First-principles data

* rhombohedral CaO6SeZn2 (R3, rhombohedral): MACE-MPA-0+D3(BJ) (machine-learned potential) bulk elastic modulus 139 GPa
* monoclinic BiI2SbTe2 (Pm, monoclinic): optB88-vdW bulk elastic modulus 21 GPa
* monoclinic Ga2In2SeTe5 (Cm, monoclinic): rVV10 bulk elastic modulus 28 GPa
* Rb2MgCdF6 (Fm-3m): SevenNet-l3i5 (machine-learned potential) bulk elastic modulus 61 GPa